compound  symmetry  functional  remark  energy of mixing from SrRuO3 and SrTiO3 in the I4/mcm structure [meV/atom]
RuTiSr2O6  I4/m  SCAN  doubtful: the cell and its end members may not have kept one structure  -16.61